With r²SCAN, we obtain for In2Ga3N3Bi2 (R3m) an enthalpy of formation of -0.1 eV/atom.
With rev-vdW-DF2, we obtain for MoAu6Al (P4/mmm) (remark: not the ground state; doubtful: it includes the strain energy of another functional's geometry) an enthalpy of formation of 0.1 eV/atom.
Calculations on rhombohedral In4ZnP4S (R3m) with vdW-DF-C09 (remark: doubtful: it includes the strain energy of another functional's geometry) yield an enthalpy of formation of -0.3 eV/atom.
With GGA-PBEsol, we obtain for orthorhombic CoZr2Si2 (Immm) an enthalpy of formation of -1.0 eV/atom.
Calculations on Ga5C3N (P63mc) with r²SCAN yield an enthalpy of formation of 0.2 eV/atom.
Calculations on Sr3Co2O6 (I4/mmm) with r2SCAN+rVV10 yield an enthalpy of formation of -2.3 eV/atom.
With LDA, we obtain for Cs3As (Fm-3m) (remark: doubtful: it includes the strain energy of another functional's geometry) an enthalpy of formation of -0.4 eV/atom.
With PET-OMAD-S (machine-learned potential), we obtain for tetragonal KRb2CsH4 (P4/mmm) an enthalpy of formation of -0.2 eV/atom.
Calculations on Li4Ba2Ca2Sb3As (Cm) with HSE yield an enthalpy of formation of -1.1 eV/atom.
Calculations on Cs2PoBrCl5 (I4mm) with GGA-PBEsol yield an enthalpy of formation of -1.4 eV/atom.
With r²SCAN, we obtain for orthorhombic NiNbTa (Ima2) an enthalpy of formation of -0.2 eV/atom.
With r2SCAN-L, we obtain for trigonal SnRu3Sc2 (P-3m1) (remark: doubtful: it includes the strain energy of another functional's geometry) an enthalpy of formation of -0.5 eV/atom.
With r²SCAN, we obtain for orthorhombic TiWC2 (Amm2) an enthalpy of formation of -0.3 eV/atom.
With r²SCAN, we obtain for hexagonal CuLaSb (P63/mmc) an enthalpy of formation of -0.9 eV/atom.
With PET-OMat-S (machine-learned potential), we obtain for tetragonal SnPdMg4 (I422) an enthalpy of formation of -0.3 eV/atom.
Calculations on trigonal Sn4HgCd3Se4 (P3m1) with MACE-MPA-0 (machine-learned potential) yield an enthalpy of formation of -0.2 eV/atom.
Calculations on rhombohedral ZnCd4Se2Te3 (R3m) with HSE yield an enthalpy of formation of -0.6 eV/atom.
With GGA-PBEsol, we obtain for orthorhombic CuFeB2 (Imm2) an enthalpy of formation of 0.2 eV/atom.
Calculations on rhombohedral Li3Cs3P2 (R-3m) with MACE-MPA-0 (machine-learned potential) yield an enthalpy of formation of -0.4 eV/atom.
With OFR2, we obtain for CoAlCu (I4mm) an enthalpy of formation of -0.2 eV/atom.
Calculations on orthorhombic Al3Au5PdZr3 (Imm2) with LDA yield an enthalpy of formation of -0.7 eV/atom.
With GGA-PBEsol, we obtain for rhombohedral Sc6TeO12 (R-3) an enthalpy of formation of -3.1 eV/atom.
With LAK, we obtain for rhombohedral ScAuS2 (R-3m) (remark: doubtful: it includes the strain energy of another functional's geometry) an enthalpy of formation of -1.5 eV/atom.
With vdW-DF3-opt1, we obtain for orthorhombic Mg2Ca2AsSe2Cl (Imm2) an enthalpy of formation of -1.6 eV/atom.